Computed values

[LAK on r2SCAN geometries] Si-substituted cubic BN (F-43m) ([Si] = 5.3×10²¹ cm⁻³, 6.25% of N sites), periodic array of neutral dopants, at the undoped r2SCAN lattice, site symmetry -43m, no spin-orbit coupling (remark: not checked against measurements; another form is close in energy, and other methods may prefer it; its carriers are neither clearly free nor bound; the valence band edge is ill-defined): computed average energy of the spin-minority Si p gap state, referenced to the valence-band maximum = 1.69 eV, computed lowest energy of the minority-spin Si p-like state in the forbidden gap, measured from the valence-band maximum = 1.38 eV, computed highest energy of the minority-spin Si p-like gap state above the top of the valence band = 2.22 eV, occupation of the Si p level in the gap, minority spin = 81 %, Si-projected weight of the minority-spin Si p level within the bandgap = 28 %